PBEsol+DMFT run on BaNiSn3 [I4mm], +2% equibiaxial strain in (001) finished: largest persistent d-electron local moment in the paramagnet = 0.048 μB, largest instantaneous d-shell moment m_inst = 0.947 μB, mass enhancement factor = 1.104
HSE06 run on ordered Cd0.8Zn0.2Se0.4Te0.6 [R3m] finished: CBM effective mass = 0.11 m_e
PBEsol run on SZn [P3m1], -1% equibiaxial strain in (10-10) finished: total energy per atom referenced to zero strain = 1.681 meV atom⁻¹, mean in-plane normal stress in the tension-positive convention = -1.406 GPa
SevenNet-l3i5 (machine-learned potential) run on BiNb5 [Cmmm] (remark: doubtful: it relaxed to a cell whose proportions differ from the given one's by over 8%) finished: mean atomic volume = 19 Å³/atom